Crystal, System, Functional, Remark, Intrinsic E_c from the steepest slope of the path (forward) [MV/cm], "Homogeneous-switching coercive field from the path's steepest slope, backward [MV/cm]"
wz-GaN with a cation-site Sc concentration of 50%, "(0001) film at +2% biaxial strain, one quasi-random Ga24Sc24N48 cell, uniform polarization reversal through the layered hexagonal structure", DFT-LDA, the same calculation in r2SCAN+rVV10 missed its lab check; real films switch at far lower fields, 8.7, 8.6
polar orthorhombic (Pca21) ZrO2 with Sc on 6.25% of the cation sites and compensating vacancies on 1.56% of the O sites, "(001) film at +1% biaxial strain, one quasi-random Zr30Sc2O63 cell, uniform polarization reversal with oxygen crossing the cation planes, through Pbcm", r2SCAN meta-GGA, the same calculation in r2SCAN+rVV10 missed its lab check; real films switch at far lower fields, 15.6, 15.3
wurtzite GaN with B on 4.17% of the cation sites, "(0001) film at 0% biaxial strain, one quasi-random Ga46B2N48 cell, uniform polarization reversal through the layered hexagonal structure", DFT (PBEsol), the same calculation in r2SCAN+rVV10 missed its lab check; real films switch at far lower fields, 41.3, 41.3
wz-Ga0.75Sc0.25N with a cation-site Al concentration of 50%, "stress-free, one quasi-random Al24Sc12Ga12N48 cell, uniform polarization reversal through the layered hexagonal structure", r2SCAN+rVV10, this method missed its lab check; real films switch at far lower fields, 21.2, 20.6
polar orthorhombic (space group No. 29) HfO2 with Sn on 3.12% of cation sites and uncompensated V_O on 3.12% of the O sublattice, "stress-free, one quasi-random Hf31SnO62 cell, uniform polarization reversal with oxygen crossing the cation planes, through Pbcm", r2SCAN meta-GGA, the same calculation in r2SCAN+rVV10 missed its lab check; real films switch at far lower fields, 21.9, 15.8
"Al,Ce-codoped polar orthorhombic (Pca2_1) ZrO2 with Al on 6.25% and Ce on 3.12% of the cation sites and compensating vacancies on 1.56% of the O sites", "stress-free, one quasi-random Zr29Al2CeO63 cell, uniform polarization reversal with oxygen crossing the cation planes, through Pbcm", DFT-LDA, the same calculation in r2SCAN+rVV10 missed its lab check; real films switch at far lower fields, 13.8, 13.4
Sc-doped polar orthorhombic ZrO2 (Pca2₁) with Sc on 12.5% of cation sites and charge-compensating vacancies on 3.12% of O sites, "stress-free, one quasi-random Zr28Sc4O62 cell, uniform polarization reversal through the tetragonal structure", DFT (PBEsol), the same calculation in r2SCAN+rVV10 missed its lab check; the polar phase is strongly distorted; real films switch at far lower fields, 6.0, 5.1
"wurtzite AlN alloyed with Mg and Ta at 25% and 12.5% of the cation sites, respectively", "(0001) film at 0% biaxial strain, one quasi-random Al30Mg12Ta6N48 cell, uniform polarization reversal through the layered hexagonal structure", DFT (PBEsol), the same calculation in r2SCAN+rVV10 missed its lab check; real films switch at far lower fields, 19.1, 17.9
"HfO2, polar orthorhombic phase (Pca21)", "(001) film at +2% biaxial strain, uniform polarization reversal with oxygen crossing the cation planes, through Pbcm", r2SCAN meta-GGA, the same calculation in r2SCAN+rVV10 missed its lab check; real films switch at far lower fields, 18.0, 17.9
wz-AlN with a cation-site Y concentration of 16.7%, "stress-free, one quasi-random Al40Y8N48 cell, uniform polarization reversal through the layered hexagonal structure", r2SCAN meta-GGA, the same calculation in r2SCAN+rVV10 missed its lab check; real films switch at far lower fields, 28.6, 28.5
Mg-doped polar orthorhombic ZrO2 (Pca2₁) with Mg on 3.12% of cation sites and charge-compensating vacancies on 1.56% of O sites, "(111) film at -2% biaxial strain, one quasi-random Zr31MgO63 cell, uniform polarization reversal with oxygen crossing the cation planes, through Pbcm", r2SCAN+rVV10, this method missed its lab check; real films switch at far lower fields, 12.7, 13.1
wurtzite Ga0.75Sc0.25N with B on 8.33% of the cation sites, "stress-free, one quasi-random Ga32Sc12B4N48 cell, uniform polarization reversal through the layered hexagonal structure", DFT (PBEsol), the same calculation in r2SCAN+rVV10 missed its lab check; real films switch at far lower fields, 22.5, 26.6
"ferroelectric orthorhombic phase of HfO2 with 12.5% Ce on cation sites, the dopants in a cluster of adjacent sites", "stress-free, Hf28Ce4O64 cell, uniform polarization reversal with oxygen crossing the cation planes, through Pbcm", DFT-LDA, the same calculation in r2SCAN+rVV10 missed its lab check; real films switch at far lower fields, 18.6, 19.1
wz-GaN with a cation-site Lu concentration of 4.17%, "stress-free, one quasi-random Ga46Lu2N48 cell, uniform polarization reversal through the layered hexagonal structure", r2SCAN+rVV10, this method missed its lab check; real films switch at far lower fields, 38.7, 38.7
wz-GaN with a cation-site Sc concentration of 33.3%, "(0001) film at +3% biaxial strain, one quasi-random Ga32Sc16N48 cell, uniform polarization reversal through the layered hexagonal structure", DFT-LDA, the same calculation in r2SCAN+rVV10 missed its lab check; real films switch at far lower fields, 15.6, 15.5
"Gd,Ti-codoped polar orthorhombic (Pca2_1) ZrO2 with Gd on 6.25% and Ti on 3.12% of the cation sites and compensating vacancies on 1.56% of the O sites", "stress-free, one quasi-random Zr29Gd2TiO63 cell, uniform polarization reversal with the polar and spacer layers swapping roles", DFT-LDA, the same calculation in r2SCAN+rVV10 missed its lab check; real films switch at far lower fields, 9.4, 8.6
Ca-doped polar orthorhombic Hf0.5Zr0.5O2 (Pca2₁) with Ca on 3.12% of cation sites and charge-compensating vacancies on 1.56% of O sites, "(001) film at -3% biaxial strain, one quasi-random Zr16Hf15CaO63 cell, uniform polarization reversal with oxygen crossing the cation planes, through Pbcm", r2SCAN meta-GGA, the same calculation in r2SCAN+rVV10 missed its lab check; real films switch at far lower fields, 18.2, 19.6
"Y-substituted polar orthorhombic ZrO2 with Y on 6.25% of cation sites, having compensating vacancies on 1.56% and uncompensated vacancies on 1.56% of its O sites", "stress-free, one quasi-random Zr30Y2O62 cell, uniform polarization reversal through the tetragonal structure", DFT-LDA, the same calculation in r2SCAN+rVV10 missed its lab check; real films switch at far lower fields, 10.6, 8.2
wurtzite GaN with La on 16.7% of the cation sites, "(0001) film at -1% biaxial strain, one quasi-random Ga40La8N48 cell, uniform polarization reversal through the layered hexagonal structure", r2SCAN+rVV10, this method missed its lab check; real films switch at far lower fields, 45.8, 44.2
polar orthorhombic (Pca21) HfO2 with Sn on 3.12% of the cation sites, "stress-free, one quasi-random Hf31SnO64 cell, uniform polarization reversal through the tetragonal structure", r2SCAN+rVV10, this method missed its lab check; real films switch at far lower fields, 18.3, 20.1
Sb-doped polar orthorhombic ZrO2 (Pca2₁) with Sb on 6.25% of cation sites and charge-compensating vacancies on 1.56% of O sites, "stress-free, one quasi-random Zr30Sb2O63 cell, uniform polarization reversal with the polar and spacer layers swapping roles", DFT (PBEsol), the same calculation in r2SCAN+rVV10 missed its lab check; real films switch at far lower fields, 11.1, 7.7
polar orthorhombic (Pca21) ZrO2, "(111) film at +2% biaxial strain, uniform polarization reversal through the tetragonal structure", r2SCAN meta-GGA, the same calculation in r2SCAN+rVV10 missed its lab check; real films switch at far lower fields, 7.9, 7.4
polar orthorhombic (Pca21) ZrO2 with Ce on 6.25% of the cation sites, "(111) film at -1% biaxial strain, one quasi-random Zr30Ce2O64 cell, uniform polarization reversal with the polar and spacer layers swapping roles", r2SCAN+rVV10, this method missed its lab check; real films switch at far lower fields, 8.2, 8.2
"Y- and F-doped o-Hf0.5Zr0.5O2 (Pca2₁), Y on 6.25% of cation sites and F on 3.12% of anion sites", "stress-free, one quasi-random Hf15Zr15Y2O62F2 cell, uniform polarization reversal through the tetragonal structure", DFT (PBEsol), the same calculation in r2SCAN+rVV10 missed its lab check; real films switch at far lower fields, 12.6, 11.9